First-principles data

r2SCAN meta-GGA predicts that Mn2WN4 in #227 has a net magnetic moment μ of 1.12 Bohr magnetons per atom.
HSEsol predicts that CsNaHgCl4 in I-4 has a net magnetic moment μ of 0.00 Bohr magnetons per atom.
r2SCAN+rVV10 gives Sr(IO3)2 in P-3 a net magnetic moment μ of 0.00 Bohr magnetons per atom.
GGA-PBE predicts that ZnIn2S4 in Pbam has a net magnetic moment μ of 0.00 Bohr magnetons per atom.
r2SCAN meta-GGA gives Ba4Fe3CrO8 in #123 a net magnetic moment μ of 0.00 Bohr magnetons per atom.
GGA-PBE gives Mn2VF6 in #162 a net magnetic moment μ of 0.78 Bohr magnetons per atom.
HSE06 hybrid DFT predicts that Ba2NBr in R-3m has a net magnetic moment μ of 0.00 Bohr magnetons per atom.
r2SCAN meta-GGA predicts that CrRe2O6 in #136 has a net magnetic moment μ of 0.00 Bohr magnetons per atom.